Simulation summary

The neutral cadmium vacancy (V$_{\mathrm{Cd}}$) (next to 1 S and 3 Te) in MgCd$_3$STe$_3$ (space group R3m) (pure-element reservoirs, 32-atom supercell) was studied in MACE-MPA-0 (machine-learned potential), where its defect formation energy equals 1.76 eV.
MnPdCo$_5$Ni intermetallic (space group Amm2) was studied in r2SCAN, where its mass per unit volume equals 9.073 g/cm3, its mean nearest-neighbour (NN) spacing equals 2.460 Å, its lattice constant a equals 4.188 Å, its b-axis length equals 5.012 Å, its c lattice constant equals 8.975 Å and its average distance from Ni to its 12 nearest neighbors equals 2.559 Å.
The (11-20) surface of Co3PtCu3 (space group R3m) (3.8 Å film) was studied in PBEsol, where its surface energy equals 2.22 J/m2.
The neutral indium vacancy (V$_{\mathrm{In}}$) (site 1 of 4) in ZnIn$_5$Te$_8$ (zinc indium telluride) (space group C2) (pure-element reservoirs, 28-atom supercell) was studied in PBEsol, where its defect formation energy equals 0.51 eV.
Within PBEsol, FePd$_2$Ni$_6$ intermetallic (space group C2/m) is found to have a magnetization M of 0.82 μB/atom.
Within EAM (force field), FePd$_4$Co$_3$Pt intermetallic (space group Cm) is found to have a B$_0$ of 201 GPa.
Within rVV10, the pyrite NaO$_2$(110) surface (7.7 Å thick) is found to have an IP of 3.94 eV.
a (11-20)-oriented rhombohedral Au1 Ba2 N1 surface (space group R3m) (t_film = 7.9 Å) was studied in r2SCAN+D4, where its calculated min. direct gap equals 1.024 eV.
the orthorhombic perovskite NaCoF$_3$(100) surface (11.2 Å thick) was studied in PBEsol (remark: not the ground state), where its E$_{vac}$ − E$_{CBM}$ equals 4.74 eV.
Within HSE12s, a (010)-oriented slab of CaIr$_2$B$_2$ (calcium iridium boride) (thickness ≈ 9 Å) is found to have a calculated E$_g$ of 0.00 eV.
The (010) surface of Nb3AsP2 (space group Fdd2) (3.6 Å film) was studied in r2SCAN, where its calculated E$_g$ equals 0.00 eV.
The (11$\bar{2}$0) surface plane of TaCoNiSi$_3$ (tantalum cobalt nickel silicide) (space group R3m) (3.9 Å thick) was studied in HSE12s, where its calculated E$_g$ equals 0.00 eV.
A tellurium atom occupying a bromine lattice site (Te$_{\mathrm{Br}}$) (next to 2 Mg and 1 Ni) in Mg$_2$NiBr$_6$ (magnesium nickel bromide) (space group C2/m) (site fraction 1/18) was studied in r2SCAN (remark: doubtful: it includes the strain energy of another functional's geometry), where its substitutional energy equals 2.78 eV.
A neutral boron interstitial defect (B$_{\mathrm{i}}$) in Ag$_6$Zn$_6$Sn intermetallic (space group C2/m) (pure-element reservoirs, 26-atom supercell) was studied in r2SCAN+SOC (remark: doubtful: it includes the strain energy of another functional's geometry), where its defect formation energy equals 2.01 eV.
Within HSE06, a tantalum atom occupying a manganese lattice site (Ta$_{\mathrm{Mn}}$) in MnGa$_4$ intermetallic (space group R$\bar{3}$m) (site fraction 1/6) (remark: doubtful: it includes the strain energy of another functional's geometry) is found to have a substitutional energy of -0.28 eV.
Within PBEsol, neutral interstitial potassium (K$_{\mathrm{i}}$) in KRuTeO$_6$ (space group P312) (periodic cell with 27 atoms) (remark: not the ground state) is found to have a density of states N(E) averaged over approximately E$_F$ ± 0.4 eV of 0.251 states/eV per atom, a spin polarisation of the electronic states near the Fermi level of -9.50 %, a net spin magnetization integrated over the cell of 7.999 μ_B and a largest local magnetic moment (spin contribution) of 1.495 μ_B.
The neutral germanium vacancy (V$_{\mathrm{Ge}}$) (site 1 of 3) in Sn$_3$Ge$_5$ (tin germanide) (space group Pmm2) (Sn-rich limit, 32-atom supercell) was studied in r2SCAN, where its defect formation energy equals 2.22 eV.
Within r2SCAN, a neutral gold antisite on the zinc site (Au$_{\mathrm{Zn}}$) in PdAu$_2$Zn$_2$ intermetallic (space group R$\bar{3}$m) (pure-element reservoirs, 35-atom supercell) is found to have a defect formation energy of 0.76 eV.
The (11$\bar{2}$0) surface plane of ZrTa$_2$WC$_4$ (zirconium tantalum tungsten carbide) (space group R3m) (7.9 Å thick) was studied in PBEsol, where its WF equals 3.96 eV.
Within PBEsol, TaCrAlC (space group P-6m2) is found to have a single-crystal elastic constant C13 of 123.8 GPa, a single-crystal elastic constant C33 of 315.4 GPa, a single-crystal elastic constant C44 of 137.1 GPa, a largest local magnetic moment (spin contribution) of 0.219 μ_B, a ν$_{VRH}$ of 0.224 and a longitudinal sound speed in the polycrystalline material of 6.304 km s⁻¹.
Within r2SCAN+SOC, the (010) surface of TaNbMoP3 (space group Amm2) (9.8 Å film) (remark: doubtful: the cells may differ in a second way, such as a distortion that only some of them made, so their differences needn't come from the stated change) is found to have a density of states N(E) averaged over approximately E$_F$ ± 0.2 eV of 0.537 states/eV per atom.
The (11-20) surface of YScCTe (space group P63mc) (9.2 Å film) was studied in GAM, where its IP equals 4.27 eV.
La$_3$Al$_3$Si (lanthanum aluminum silicide) (space group Imm2) was studied in PET-MAD-S 1.6 (machine-learned potential), where its G$_{Hill}$ equals 26.00 GPa, its aggregate Young's modulus Y (VRH) equals 67.27 GPa, its ν$_{VRH}$ equals 0.294, its longitudinal sound speed in the polycrystalline material equals 4.351 km s⁻¹, its v$_t$ (polycrystal) equals 2.351 km s⁻¹ and its Debye temperature (elastic) equals 262.0 K.
Within SevenNet-0 (machine-learned potential), a (101)-oriented tetragonal Ag2 Be1 I4 surface (space group I-42m) (t_film = 16.7 Å) is found to have a surface energy of 0.05 J/m2.
Within AM05, the (11-20) surface of Ni2In3 (space group P-3m1) (6.5 Å film) (remark: doubtful: it includes the strain energy of another functional's geometry) is found to have a surface energy of 1.23 J/m2.
Within PBEsol, a neutral aluminum antisite on the lanthanum site (Al$_{\mathrm{La}}$) in LaY$_2$AlC (lanthanum yttrium aluminum carbide) (space group P4/mmm) (periodic cell with 40 atoms) is found to have a density of states N(E) averaged over approximately E$_F$ ± 0.4 eV of 0.586 states/eV per atom.
The neutral iridium vacancy (V$_{\mathrm{Ir}}$) in CaNb$_2$Ir$_2$ intermetallic (space group I4/mmm) (periodic cell with 25 atoms) was studied in r2SCAN+D3(BJ)-ATM+SOC, where its density of states N(E) averaged over approximately E$_F$ ± 0.4 eV equals 0.581 states/eV per atom.
A silver atom occupying a copper lattice site (Ag$_{\mathrm{Cu}}$) in TiNb$_3$Co$_7$Cu intermetallic (space group R3m) (site fraction 1/4) was studied in r2SCAN, where its lattice constant a equals 4.742 Å, its c lattice constant equals 23.21 Å, its average distance from the impurity site to the 6 nearest atoms equals 2.456 Å and its relative variation of the volume per atom equals 1.127 %.
Within r2SCAN+D4, the neutral oxygen vacancy (V$_{\mathrm{O}}$) in CaCu$_6$O$_8$ (calcium copper oxide) (space group Fm$\bar{3}$m) (pure-element reservoirs, 30-atom supercell) is found to have a defect formation energy of 2.29 eV.
Within r2SCAN+rVV10, ZnSnSCl2 (space group Cmcm) is found to have a V/N of 22.3 A^3/atom.
Within r2SCAN+D3(BJ), the (100) surface plane of Sc$_2$AlN$_3$ (scandium aluminum nitride) (space group P2$_1$/m) (10.6 Å thick) is found to have a calculated E$_g$ of 0.00 eV.
Within HSE06, the (010) surface plane of CaP$_4$ (calcium phosphide) (space group P2$_1$/c) (5.2 Å thick) is found to have an IP of 5.50 eV.